First-principles data

[MACE-MPA-0 (machine-learned potential)] wurtzite cadmium telluride, neutral Te-site vacancy (VTe), 36-atom cell, Cd-rich: defect formation energy = 1.63 eV